Computed values

Compound  Symmetry  System  Theory  Remark  Result
(001) slab in vacuum with 6 cation layers cleaved from bulk θ-Al2O3 (space group C2/m)  -  2×1 slab with HF adsorbed on both sides, 3 per 34 Å² on each, indexed to a 11.8 × 2.9 × 5.6 Å cell  r²SCAN+rVV10  not checked against measurements  effective CN in cation plane 1, numbered from the surface inward and averaged over both faces 4.8; effective CN in cation plane 2, numbered from the surface inward and averaged over both faces 4.9; effective CN in cation plane 3, numbered from the surface inward and averaged over both faces 4.9
gaseous Ta(NtBu)(NMe2)2⁺  -  singlet, cation of: (tert-butylimido)bis(dimethylamido)tantalum  ωB97X-D3(BJ)  -  stockholder (Hirshfeld) charge on Ta 0.92 e; tert-butylimide ligand charge (Hirshfeld) -0.07 e; Hirshfeld charge of the most electron-rich dimethylamido ligand 0.06 e; maximum Hirshfeld charge among the dimethylamido ligands 0.09 e
the gas-phase dissociative ionization e⁻ + BMe2(SMe) → BMe2 + SMe⁺ + 2 e⁻  -  -  PBE0-D3(BJ)//ωB97X-D3(BJ)  not checked against measurements  thermodynamic threshold energy at 0 K 13.57 eV
third intermediate in the aqueous cleavage of the Si-N bond of Si(NH2)2(OH)-NHSiH3 (a cluster model of silicon nitride) by water (helped by ethylenediamine)  -  3 further explicit waters, etchant at 1 mol/L, associative path; at this point: adduct  ωB97M-V/SMD//B3LYP-D4  -  Wiberg bond order between the central Si and the leaving N 0.40; IAO atomic charge at the Si centre 1.74 e; IAO-derived partial atomic charge on the N being displaced -0.94 e
rutile O2Ti  -  substitutional Fe impurity at the Ti site, charge +2, spin 2, about Cs symmetry, nucleus: O with 1 Fe at 1.85 Å and 2 Ti at 1.97 to 1.99 Å, 1.85 Å from the atom with the most spin  DD-PBE0 on HSE06 geometries  -  isotropic part of the ¹⁷O hyperfine tensor 0.61 MHz; anisotropic ¹⁷O hyperfine coupling constant b (A∥ = a + 2b) 2.76 MHz; ¹⁷O quadrupolar coupling constant CQ -5.95 MHz; local spin population from Voronoi analysis 0.004 electrons
Ni2Al3  P-3m1  (10-10) surface, outer planes as cut: AlNi/AlNi/Al/AlNi at depths of 0.0/1.2/2.3/3.5 Å, axes: 4.0 × 4.0 × 4.9 Å  optB88-vdW//rev-vdW-DF2  not checked against measurements  E_surf (at mid-range chemical potentials) 2.06 J m-2
an O vacancy near the interface of amorphous Al2O3 on β-Ga2O3(-201)  -  5.0 Å into the amorphous Al2O3 from interface 1, total charge +1, reaction: H in the O vacancy → the vacancy + H on a nearby anion  r2SCAN  one path at one site in one model; the reactants have a lower arrangement; not checked against measurements  forward energy barrier 2.71 eV; EFS − EIS 2.21 eV
Al2Sc  Fd-3m  Al vacancy  RPBE + defect scattering theory  not checked against measurements  Δρ0/c in the dilute limit 24.6 μΩ cm per at.%
amorphous InGaZnO4 with a surface OH density of 6.9 nm⁻²  -  surface Ga atom (bonded to 4 O, and to O of the adsorbate; 2.4 Å below the adsorbate-free surface's top heavy atom) beside intact adsorbed acetic acid, adsorbed at an areal density of 0.86/nm²  PBEsol ΔSCF on r²SCAN+rVV10 geometries  its lab check passed, but had no case like this; one small patch, and a learned potential made the glass; the surface is metastable, as it has a lower form  EB(Ga 2p3/2) − EB(substrate Ga 2p3/2) 0.60 eV
dissociative (e,2e) ionization of gas-phase CoI(CO) to CO⁺ and neutral CoI  -  -  CCSD(T)//ωB97X-D3(BJ)  not checked against measurements  thermodynamic threshold energy at 0 K 15.88 eV
hydroxylated (-111) surface of monoclinic ZrO2, with 4.5 bridging OH groups per nm²  -  reaction O-H* + Mo(MeCp)(CO)2(NO) → O-Mo(CO)2(NO)* + MeCpH (Mo(MeCp)(CO)2(NO) = dicarbonyl(methylcyclopentadienyl)(nitrosyl)molybdenum), 1.33 nm² surface unit cell  r²SCAN+rVV10  -  dTS(H–C) of the bond formed in the reaction 1.26 Å; dTS(Mo–O) of the bond formed in the reaction 2.04 Å; dTS(O–H) of the bond cleaved in the reaction 1.40 Å; smallest of the 5 scissile molybdenum–carbon bond distances at the transition state 2.53 Å; longest molybdenum–carbon distance in the transition state among the 5 such bonds broken in the reaction 3.19 Å; lower limit of the transition-state imaginary frequency 752 cm-1
Ru(0001), with a quarter layer of O in hcp hollows (2×2)  -  C atom (bonded to 3 H and Al) of intact adsorbed AlMe3, coverage 0.99 per nm²  PBEsol ΔSCF on r²SCAN+rVV10 geometries  its lab check passed, but had no case like this; partly dissociated, with a bond stretched by over 18%; at best metastable, as a reacted form is lower  C 1s XPS peak position on a Fermi-referenced binding-energy scale calibrated with one measured line 283.44 eV
O vacancy near the interface of amorphous Al2O3 on bixbyite In2O3(001)  -  distance to interface 1: 2.4 Å, bixbyite In2O3 side  TASK  one site in one model; shallow levels aren't counted  thermodynamically stable charge state q at EF = Ev of bixbyite In2O3 2 e; equilibrium charge state (EF at the CBM of bixbyite-type In2O3) 0.00 e
[Cu(CN)4]3- (solvent: water)  -  tetrahedral, singlet, ligand bound by 4 C; ligand, in any protonation state: cyanide  ωB97M-V/SMD//B3LYP-D4 with no outer waters  -  E(HOMO) -8.150 eV; LUMO energy level (E_LUMO, potentially a diffuse state) 1.569 eV; continuum solvation free energy ΔG_solv -1516.0 kJ/mol; dipole moment in the center-of-mass frame 0.02 D
MgO  Fm-3m  substitutional Tc impurity at the Mg site, lowest-energy configuration for each charge state  DD-r²SCAN  the supercell may bias an open shell's anisotropy; not checked against measurements  minimum dE_f/dε over defect orientations for biaxial tensile strain in the (001) plane, q = +1, EF at the VBM -70 meV/%; upper bound over defect orientations of the formation energy change per unit tensile biaxial strain in the (001) plane, charge +1, Fermi level at VBM -41 meV/%; minimum ∂E_form/∂ε over orientations, uniaxial tension along [110] with lateral relaxation, charge state +1, Fermi level at Ev -33 meV/%; max. dE_f/dε over orientations (uniaxial stress ∥ [110], tensile ε > 0, q = +1, EF = E_VBM) -19 meV/%
the gas-phase ion-pair formation e⁻ + Mg(NMe2)(OH) → Mg(NMe2)⁺ + OH⁻ + e⁻  -  -  ωB97M-V//ωB97X-D3(BJ)  not checked against measurements; a ground state's spin is unsure  thermodynamic threshold energy at 0 K 9.85 eV
gas-phase reaction MoCp2 + HOSiH2OSiH2OH → MoH(OSiH2OSiH2OH)Cp2  -  second reactant: a molecular model of a pair of neighbouring silanols; surface modeled: silica  ωB97M-V//ωB97X-D3(BJ)  not checked against measurements; a proton relay through the neighboring OH wasn't searched, and can be far lower  enthalpy of activation at 298 K (singlet pathway, from separated reactants) 11.3 kJ/mol
adsorbate-free Rh(111)  -  surface Rh atom (bonded to 9 Rh, and to O of the adsorbate; 0.1 Å above the adsorbate-free surface's top heavy atom) beside intact adsorbed SiMe3(OMe), adsorbed at an areal density of 1.01/nm²  r²SCAN ΔSCF on r²SCAN+rVV10 geometries  its lab check passed, but had no case like this  Rh 3d5/2 XPS peak position on a Fermi-referenced binding-energy scale calibrated with one measured line 306.92 eV; EB(Rh 3d5/2) − EB(substrate Rh 3d5/2) -0.30 eV; Rh 3d5/2 XPS shift due to initial-state effects, measured from the substrate's own peak -0.35 eV; final-state contribution to the Rh 3d5/2 core-level shift relative to the substrate peak 0.05 eV
gaseous Ge(OH)(Me-amd)  -  name: (N,N'-dimethylacetamidinato)(hydroxo)germanium  ωB97M-V//ωB97X-D3(BJ)  -  N 2p contribution to the hole orbital after ionisation without geometry relaxation 86 %; H 1s contribution to the hole orbital after ionisation without geometry relaxation 10 %; r_rms of the orbital vacated on vertical ionisation 1.8 Å
the gas-phase dissociation RuO(OH)2 → RuO(OH) + OH  -  -  PBE0-D3(BJ)//ωB97X-D3(BJ)  not checked against measurements; a ground state's spin is unsure  bond dissociation energy at 0 K 3.50 eV
wurtzite ZnO  P63mc  Ti on Zn's site, charge +2, atom: Zn with 4 O at 1.94 to 2.10 Å, 3.3 Å from the defect  HSE06 ΔSCF on r²SCAN geometries  such values missed their lab check, which had only other elements  Zn 2p core-level shift relative to the perfect crystal 1.07 eV
amorphous indium gallium oxide with an atomic In:Ga ratio of 2:1  -  Ga atom (bonded to 4 O at 1.84 to 1.95 Å), undefected host, quenched structure no. 2  HSE06 on r²SCAN geometries  such values missed their lab check; a learned potential made the glass  ⁷¹Ga quadrupole coupling constant (C_Q) 27.7 MHz
LiO3Ta  R3c  LiNbO3-type crystal, [0001] compressive loading, cell otherwise free to relax  r2SCAN  -  tensile modulus at low strain 239 GPa
isolated system of one neutral calcium atom and one neutral germanium atom  -  lowest-energy spin-unrestricted solution found  scalar-relativistic r²SCAN  -  ⟨S²⟩(R = 1.8 Å) 0.00; ⟨S²⟩(R = 2 Å) 2.01; ⟨S²⟩(R = 2.2 Å) 2.52; ⟨S²⟩(R = 2.4 Å) 2.50
a free-standing (-111) film of 6 cation layers cut from monoclinic (P21/c) Hf0.5Zr0.5O2  -  Hf and Zr in alternate planes, bare, doped with 1 La for Hf and 1 interstitial H per 44 Å² cell, dopants in the outermost cation layer  one-shot HSE06 on r²SCAN+rVV10 orbitals and geometries  the same calculation in r2SCAN+rVV10 missed its lab check  energy change on moving La from the middle of the film to the given site (negative if favorable) -2.749 eV per La
cubic O3Y2  -  O vacancy, charge -1, spin 1/2, about C1 symmetry, nucleus: Y with 5 O at 2.25 to 2.37 Å, with the most spin  PBEsol on HSE06 geometries  -  local spin population from Voronoi analysis 0.234 electrons
an isolated pair of neutral Ar and Os atoms  -  lowest electronic state found, spin-unrestricted  scalar-relativistic r²SCAN  -  ⟨S²⟩(R = 0.3 Å) 0.00; ⟨S²⟩(R = 0.35 Å) 0.00; ⟨S²⟩(R = 0.4 Å) 0.00; ⟨S²⟩(R = 0.45 Å) 0.00; ⟨S²⟩(R = 0.5 Å) 0.00; ⟨S²⟩(R = 0.6 Å) 0.00
amorphous Si3N4 surface with 4.3 NH2 nm⁻² and 4.3 NH nm⁻²  -  reaction N-H* + Ru(EtCp)2 → N-Ru(EtCp)* + EtCpH (Ru(EtCp)2 = bis(ethylcyclopentadienyl)ruthenium) at a full inhibitor layer of butylamine (bound by BuNH2 → C4H11N*; 1.7 per nm²), less one molecule per cell,, 1.16 nm² surface unit cell  HSE06-D3(BJ)//r²SCAN+rVV10  not checked against measurements; an unconfirmed saddle; its edge-sharing tetrahedra may be unusually reactive; one patch of a glass that a learned potential made; the slab has a lower form  transition-state level, with the zero of energy at the separated reactants 1.75 eV; activation energy from the adsorbed state 2.87 eV; TS energy on the inhibited surface relative to that on the uninhibited surface, each at its best site 0.07 eV
organosilicate glass (SiCOH) with one methyl group to three Si (modelled as Si30C10O55H30)  -  reaction Si-O + HCl → Si-Cl + H-O of one molecule with one Si-O bond, at one 1.63 Å bond picked for a low product, with the attacked Si bonded to 3 O and 1 C, and the leaving O to 2 Si at an angle of 151° to the bond  transition-state theory on r²SCAN+rVV10  not checked against measurements; the glass is a bond-switching model; rough, as the saddle's unstable mode wasn't resolved; no tunnelling or back reaction  pre-exponential factor including the ZPE term at 25 °C (log10 of the value in s⁻¹) 11.6; log₁₀ of the elementary-step rate constant in s⁻¹ once the molecule has reached the bond, at 400 °C 3.1; reaction rate per bond at 400 °C in equilibrium with a gas reservoir at 1 bar (log10 of the value in s⁻¹) -3.5; pre-exponential factor including the ZPE term at 400 °C (log10 of the value in s⁻¹) 11.9; log₁₀ of the elementary-step rate constant in s⁻¹ once the molecule has reached the bond, at 900 °C 7.0; reaction rate per bond at 900 °C in equilibrium with a gas reservoir at 1 bar (log10 of the value in s⁻¹) 0.3
W(110) + 1.2 Cl/nm² (adsorbed on the bare surface)  -  surface unit cell of 0.85 nm²  r²SCAN+rVV10  this method missed its lab check on level shifts  electronic work function 4.76 eV; Δφ vs. the unmodified surface -0.18 eV
an isolated pair of neutral Be and In atoms  -  lowest electronic state found, the interaction energy over the bare nuclei's repulsion  scalar-relativistic r²SCAN  not checked against measurements  screening function Φ(R = 0.4 Å) 0.113; screening function Φ(R = 0.45 Å) 0.0931; screening function Φ(R = 0.5 Å) 0.0783; screening function Φ(R = 0.6 Å) 0.0566; screening function Φ(R = 0.7 Å) 0.0399; screening function Φ(R = 0.8 Å) 0.0279
reaction TiI4(g) + 10/3 SiH3CH3(g) → TiSi2(s) + 4/3 SiI3CH3(g) + 4 H2(g) + 2 CH4(g)  -  -  rev-vdW-DF2  this method missed its lab check, putting depositions too far uphill  electronic reaction energy ΔEr -1.01 eV; ΔrG at 200 °C, pi = 1 bar for every gas -2.30 eV; ΔrG at 300 °C, pi = 1 bar for every gas -2.56 eV; ΔrG at 400 °C, pi = 1 bar for every gas -2.83 eV